Crystal	Space group	Case	Theory	Remark	Result
InGaZnO$_4$	P2/m	gallium antisite on the zinc site next to lithium on the zinc site, Ga and Zn ordered in rows, charge 0, atom: Ga with 5 O at 1.88 to 2.13 Å, part of the defect	r2SCAN ΔSCF	such values missed their lab check, which had only other elements	Ga 2p core-level shift relative to the perfect crystal 0.20 eV; initial-state contribution to the Ga 2p core-level shift relative to the perfect crystal 0.18 eV; screening contribution to the Ga 2p binding-energy shift with respect to the pristine crystal 0.02 eV
Ru substituting for Al at the Σ5 (310)[001] symmetric tilt grain boundary in L12 Al3Sc	-	one solute atom per 1.06 nm²	PBEsol	not checked against measurements	Δ(2γ_int) per solute atom in the Rice-Wang model, solute at its most stable site on either fracture surface (negative = embrittling) 0.83 eV
Cu	Fm-3m	W-P pair (W on Cu's site and P on Cu's site), 108-site supercell, 4.45 Å apart, on lattice sites 4.37 Å apart, sharing 2 host neighbours	r2SCAN	-	change in relaxation volume upon pair formation 0.1 Å³; maximum host-atom displacement 0.05 Å; partial charge on tungsten from Bader analysis 0.56 e; shortest W-Cu interatomic distance 2.56 Å; off-center displacement of W 0.02 Å; partial charge on phosphorus from Bader analysis -0.56 e
amorphous In-Ga-Zn oxide (In:Ga:Zn = 1:2:1)	-	O atom (bonded to 2 In and 1 Ga at 1.83 to 2.14 Å), defect-free, quenched sample 4	LAK on r2SCAN geometries	such values missed their lab check; a learned potential made the glass	nuclear quadrupole coupling constant C_Q of ¹⁷O 5.79 MHz
Cl substituting for Ni at the coincidence interface of Pnma NiSi(010) with Ta-terminated WC-type TaN(0001)	-	most favorable segregation site, 1 solute per 1.42 nm², supercell with 5:19 surface cells, rotation angle 7.4°, in-plane strains in TaN of 3.5% and -3%	r2SCAN	an idealized interface, with no sites tried inside the TaN	nearest Ta neighbour distance from the Cl solute 2.36 Å; nearest Ni neighbour distance from the Cl solute 2.50 Å; nearest Si neighbour distance from the Cl solute 2.78 Å; nearest N neighbour distance from the Cl solute 3.08 Å; q$_{Bader}$ of the Cl solute -0.79 e; Voronoi cell volume of the Cl solute 15.1 Å³
Ti(OiPr)4 adsorbed on a free monolayer of MoS2	-	coverage 0.72 per nm², intact	HSE06-D3//r2SCAN+rVV10	not checked against measurements	electronic adsorption energy ΔE$_{ads}$, exothermic negative -1.42 eV
CF2 adsorbed on Si(100)-(2×1), with one F on each dimer atom	-	coverage 0.85 per nm², intact	r2SCAN+rVV10	at best metastable, as a reacted form is lower in r2SCAN+rVV10	adsorbate net charge from Bader analysis 0.04 e; vacuum level shift ΔE$_{vac}$ due to adsorption -0.36 eV
surface reaction HCl* + O* → OH* + Cl* on the Mo(110) surface	-	-	harmonic transition-state theory on r2SCAN+rVV10//rev-vdW-DF2	the same calculation in rev-vdW-DF2 missed its lab check on barriers; no saddle, as the path falls straight to the products	log10(k$_f$/s⁻¹) at 200 °C, per site at unit coverages 13.0; log10(k$_f$/s⁻¹) at 300 °C, per site at unit coverages 13.0; log10(k$_f$/s⁻¹) at 400 °C, per site at unit coverages 12.9; log₁₀(k_−1/s⁻¹), reverse step, per site with θ = 1 for each reacting adsorbate, T = 300 °C 2.2
clean (110) surface of NiAl	-	O atom (in CO; bonded to C) of reacted Ni(CO)4 (split into C3NiO3 (on Al and Ni) and CO (on Ni)), adsorbed at a surface density of 1.08 × 10¹⁴ per cm²	PBEsol ΔSCF on r2SCAN+rVV10 geometries	not checked against measurements; other products may be lower	O 1s XPS chemical shift referenced to O bonded to C in the free Ni(CO)$_4$ molecule after addition of the adsorbate-free surface's work function -3.08 eV
SiO2 on Si(001) under 1.5% biaxial compression	-	mean line of the regular Si atoms inside the Si in a stack	PBEsol ΔSCF on HSE06 geometries	one small model of the interface	Si 2p core-electron binding energy (CEBE) from the Si VBM, with one-line calibration to experiment 99.63 eV
SrBi$_3$	Pm$\bar{3}$m	cell and coordinates from the r²SCAN meta-GGA	PBEsol	without dispersion, so weakly bound layers or chains may lie too far apart	specific Sharvin conductance, (001) plane 0.566 ×10¹⁵ S/m²; specific Sharvin conductance, (110) plane 0.562 ×10¹⁵ S/m²; specific Sharvin conductance, (111) plane 0.576 ×10¹⁵ S/m²
an isolated pair of neutral Cd and Re atoms	-	lowest electronic state found, spin-unrestricted	scalar-relativistic r2SCAN	-	expectation value of the total spin-squared operator S² at r = 1.5 Å 3.83; expectation value of the total spin-squared operator S² at r = 1.6 Å 3.88; expectation value of the total spin-squared operator S² at r = 1.8 Å 3.85; expectation value of the total spin-squared operator S² at r = 2 Å 8.83; expectation value of the total spin-squared operator S² at r = 2.2 Å 8.84; expectation value of the total spin-squared operator S² at r = 2.4 Å 8.85
isolated neutral Ag–Cs diatomic system	-	lowest-energy state found, ratio of the interatomic potential to the unscreened nuclear repulsion	scalar-relativistic r2SCAN	not checked against measurements	Coulomb screening function at an internuclear distance of 2.4 Å -2.26e-05; Coulomb screening function at an internuclear distance of 2.6 Å -7.36e-05
BN	F-43m	Zn on B's site, charge -1, no free-carrier scattering, 1e20 defects/cm³	HSE06 (partly with r2SCAN force constants) + T-matrix and Boltzmann transport	the same calculation in r2SCAN missed its lab check on dopants that give free carriers	average phonon-defect scattering rate at 3 THz due to the mass difference only 0.50 ns⁻¹; average phonon-defect scattering rate at 4 THz due to the mass difference only 1.9 ns⁻¹; average phonon-defect scattering rate at 6 THz due to the mass difference only 20 ns⁻¹; average phonon-defect scattering rate at 8 THz due to the mass difference only 240 ns⁻¹; average phonon-defect scattering rate at 12 THz due to the mass difference only 130 ns⁻¹; average phonon-defect scattering rate at 16 THz due to the mass difference only 67 ns⁻¹
amorphous MoO$_3$ with 4.1 × 10¹⁴ OH/cm² (model of Mo native oxide)	-	reaction O-H* + MoO2Cl2 → O-MoO2Cl* + HCl at a full inhibitor layer of (dimethylamino)trimethylsilane (bound by SiMe3(NMe2) + H* → SiC3H9* + C2H7N; 2.7 per nm²), at a gas pressure of 10 Pa, in a 1.46 nm² simulation cell	transition-state theory on optB88-vdW//r2SCAN+rVV10	not checked against measurements; a surface atom is drawn up, over an unknown barrier; from a constrained structure, not a true saddle; one patch of a glass that a learned potential made; the products lie above the transition state; with estimated vibrations	Arrhenius activation energy at 400 °C, relative to the adsorbed state 0.32 eV; log10 of the forward rate constant from the adsorbed state (s⁻¹) at 400 °C 10.9; log10 of the reactive sticking coefficient at 400 °C -3.8
gas-phase reaction CuCl(C2H4) → CuCl + C2H4	-	-	a collision-limit estimate on CCSD(T)//PBE0-D3(BJ)	not checked against measurements	maximum possible log10 k∞ at 200 °C, k∞ in s⁻¹ -2.3; maximum possible log10 k∞ at 300 °C, k∞ in s⁻¹ 1.1; maximum possible log10 k∞ at 400 °C, k∞ in s⁻¹ 3.5
corundum (Al$_2$O$_3$)	-	hydrogen at an interstitial site, charge 0, spin 1/2, about S6 symmetry, nucleus: Al with 6 O at 1.85 to 1.97 Å, 3.66 Å from the atom with the most spin, mean of 6 alike	DD-PBE0 on HSE06 geometries	this charge is never the stable one	aluminum-27 nuclear quadrupole coupling eQV_zz/h 2.21 MHz; net spin within the atom's Voronoi cell 0.002 electrons
the reaction WO2Cl2* + Si* → WO2Cl* + SiCl* on W(110)	-	-	r2SCAN+rVV10//rev-vdW-DF2	this method puts whole depositions too far uphill; a pose with a barely broken bond is lower	energy change of the surface reaction, each species adsorbed on its own 0.00 eV
the gas-phase ligand exchange WOCl4 + SiH2Cl2 → WH(O)Cl3 + SiHCl3	-	-	CCSD(T)//ωB97X-D3(BJ)	not checked against measurements; its basis overbinds saddles with such heavy atoms, so the barrier is probably too low	H(TS) − H(separated reactants) at 298 K on the singlet (S = 0) surface 72.8 kJ mol⁻¹
amorphous In-Ga-Zn oxide (In:Ga:Zn = 4:1:1)	-	In atom (with a share of the trapped electrons; neighbours O at 2.12, 2.14, 2.23 and 2.33 Å; nearest metal Zn at 2.57 Å; 2.33 Å from the defect) at interstitial H (charge -1; as a hydroxyl; nearest metals In at 2.3 Å, Zn at 2.4 Å, In at 2.6 Å, In at 2.7 Å and In at 3.4 Å)	LAK ΔSCF on r2SCAN geometries	not checked against measurements; a learned potential made the glass; it may ionize in a larger cell; metals trap two of the electrons, and in HSE06 such forms are almost never as stable as charge +1; includes a lasting rearrangement of the glass; without the cell's charged background, about 0.2 eV higher per unit of positive charge	XPS chemical shift ΔE$_b$ of the In 3d level relative to its mean in the defect-free film -0.77 eV
bare m-WO$_3$(001) surface	-	ordered monolayer of the sulfonic acid C4H10O3S (R-SO3H → RSO3* + H*, R = butyl, H* on a surface anion)	rev-vdW-DF2	not checked against measurements; a small difference, which magnifies errors; at one density or more, protons moved, so the layer isn't quite the equation's product	ΔE per added molecule (1.84 → 3.69 molecules/nm², ΔE < 0 favorable) -1.5 eV
HF* on Rh(111)	-	-	r2SCAN+rVV10//rev-vdW-DF2	the same calculation in rev-vdW-DF2 missed its lab check on binding energies; the slab's lower magnetic state isn't used	G$_{ads}$ (harmonic), 10 Pa, 200 °C 0.63 eV; G$_{ads}$ (harmonic), 10 Pa, 300 °C 0.81 eV; G$_{ads}$ (harmonic), 10 Pa, 400 °C 0.98 eV
a bilayer of MoSSe (S-Mo-Se from the bottom) midway between AbA BcB and AbA CaC stacking	-	sites lettered from the bottom, anions in capitals	HSE06-D3(BJ) on r2SCAN+rVV10 geometries	not checked against measurements	dipole potential step (upper vacuum relative to lower vacuum) 1500.5 mV
adsorbate-free GaAs(110)	-	reaction MoO2Cl2 → MoO2Cl* + Cl* (dissociative adsorption), 1.35 nm² supercell	transition-state theory on r2SCAN+rVV10	this method missed its lab check on barriers	log₁₀ of the first-order rate constant for reaction from the adsorbed state, in s⁻¹, at 100 °C 8.9; log₁₀ of the first-order rate constant for reaction from the adsorbed state, in s⁻¹, at 200 °C 9.6; log₁₀ of the first-order rate constant for reaction from the adsorbed state, in s⁻¹, at 300 °C 10.1; log₁₀ of the first-order rate constant for reaction from the adsorbed state, in s⁻¹, at 400 °C 10.4